MgGa₂Te₄ (space group I422, #97) by r2SCAN+rVV10 → dNN(Ga–Te) 2.63 Å, dNN(Mg–Te) 3.32 Å
Y₂CoSn₄ (space group Amm2, #38) by DFT-r2SCAN → second-order elastic constant C44 30.2 GPa, second-order elastic constant C55 35.0 GPa, second-order elastic constant C66 45.1 GPa
CaNiNb2N4 (space group Cmcm) by DFT-r2SCAN → formation energy per atom -1.04 eV atom⁻¹
Rb4Hf5O12 (space group P-3m1) by DFT-r2SCAN → average Bader volume of Rb 21.3 Å³, average Bader volume of Hf 10.6 Å³, average Bader volume of O 14.2 Å³
Ag₃TeS₃Cl (space group R3m, #160) by r2SCAN+rVV10 → volume 24.5 Å³ per atom
NH4MgPO4·6H2O (space group Pmn21) by r2SCAN+rVV10 → effective mass of electrons 0.52 m₀
Ca₆SiBi₂ (space group P-62m, #189) by r2SCAN+rVV10 → second-order elastic constant C11 68.9 GPa, second-order elastic constant C12 27.5 GPa, second-order elastic constant C13 19.3 GPa, second-order elastic constant C33 68.3 GPa, second-order elastic constant C44 30.6 GPa
SrGa₂O₄ (space group P2₁/c, #14) by r2SCAN with spin–orbit coupling → energy separation of the spin-split valence bands 0.00 meV, valence-band spin-splitting coefficient α 0.00 eV Å, energy separation of the spin-split conduction bands 0.00 meV, SOC-induced spin-splitting parameter α (conduction band) 0.00 eV Å
Sc₃Pd₂Al₉ (space group Immm, #71) by DFT-r2SCAN → 450 nm reflectance 54 %, 550 nm reflectance 57 %, 633 nm reflectance 59 %, 650 nm reflectance 60 %
Li₂PbOsCl₈ (space group P-1, #2) by r2SCAN+rVV10 → occupied Cl 3p band center relative to the valence band maximum -3.19 eV
NaTaS6 (space group Cc) by DFT-HSE06 → theoretical Eg 2.79 eV
Eu2O2(CO3) (space group Cmcm) by DFT-r2SCAN → principal EFG component Vzz at the C site 2.90 ×10²¹ V/m², asymmetry parameter η of the C EFG tensor 0.11
KLiReBr₆ (space group P-31c, #163) by r2SCAN+rVV10 → effective mass of holes in the a–b plane 6.2 m₀, hole eff. mass (c direction) 26 m₀
ScHf₇Zr₂ (space group Cmmm, #65) by DFT-r2SCAN → optical dielectric constant (real part, 633 nm) -0.50, imaginary part of the dielectric constant at a wavelength of 633 nm 21
Sr₂MnWO₆ (space group C2/m, #12) by r2SCAN+U → 3d-projected electron count per Mn site in the occupied bands 5.2, occupied Mn 3d band center relative to the valence band maximum -2.26 eV, 5d-projected electron count per W site in the occupied bands 3.0, occupied W 5d band center relative to the valence band maximum -5.56 eV, 2p-projected electron count per O site in the occupied bands 5.1, occupied O 2p band center relative to the valence band maximum -3.57 eV
Sc5Ni4Cu (space group P4/mmm) by DFT-r2SCAN → CIELAB lightness L* 64, redness (a*) 6, CIELAB b* (+ yellow, − blue) -3, C* (CIELAB color) 6